## 3C-AlN, density: 18, kelvin: 300, masses: electron 0.8 hole 8.53
py-sc-fermi results
log₁₀(n_e/cm⁻³) at room temperature: 17.7